We ran r2SCAN meta-GGA on Si: silicon with 3 O and 1 Si added, structure 2a663f and found that its E_rel (start = 0) is -2.12 eV. When HfO2: polar orthorhombic HfO2 with 1 C and 1 La added, and 1 Hf and 2 O removed, in charge state +1, structure 57befd is calculated with PBEsol, the E_rel (start = 0) is -0.76 eV.